First-principles data

| Compound | Case | Theory | Remark | Ground-state QTAIM charge of Mo [e] | Bader charge on Mo in the core-hole state, including the charge of the hole [e] |
|---|---|---|---|---|---|
| 0.5 ML O(3-fold hollow)/Mo(110)-(2×1) | surface Mo atom (bonded to 2 O and 10 Mo, and to O of the adsorbate; 1.1 Å below the adsorbate-free surface's top heavy atom) beside reacted CF3COOH (split into C2F3O2 (on Mo) and H (on Mo)), adsorbed at an areal density of 0.89/nm² | r2SCAN on r2SCAN+rVV10 geometries | other products may be lower | 0.76 | 0.30 |